2H-CuAlO2, +1% (11-20) biaxial strain | rigid-ion Morse (force field) | strain energy per atom: 3.189 meV per atom | avg. in-plane stress (+ = tension): 5.087 GPa
Cu2HgSnS4 (space group I-42m), -0.75% biaxial strain in the (001) plane | DFT (r2SCAN) | strain energy per atom: 0.542 meV per atom | avg. in-plane stress (+ = tension): -0.538 GPa
B2NP (space group P-4m2), -3% (110) biaxial strain | GFN1-xTB (tight binding) | strain energy per atom: 25.99 meV per atom | avg. in-plane stress (+ = tension): -16.49 GPa
Mo2SSe2Te (space group R3m), biaxially strained by +2.4% in the (0001) plane, cell otherwise fixed | MACE-MPA-0+D3(BJ) (machine-learned potential) | strain energy per atom: 14.23 meV per atom | avg. in-plane stress (+ = tension): 4.503 GPa
ZnAlBO4 (space group I-4), +1.6% biaxial strain in the (001) plane, other dimensions held | PET-OMAD-S (machine-learned potential) | strain energy per atom: 5.397 meV per atom | avg. in-plane stress (+ = tension): 5.190 GPa
zinc-blende HgTe, uniaxial ε_[110] = -1.5%, ε⊥ = 0 | DFT (r2SCAN) | strain energy per atom: 1.510 meV per atom | uniaxial stress (tension positive): -0.929 GPa
MnAl5 (space group P-62m), +0.5% (0001) biaxial strain | DFT-LDA | strain energy per atom: 0.639 meV per atom | avg. in-plane stress (+ = tension): 1.399 GPa
wurtzite GaP (space group P6_3mc), -2.25% (11-20) biaxial strain | DFT (PBEsol) | strain energy per atom: 12.71 meV per atom | avg. in-plane stress (+ = tension): -4.322 GPa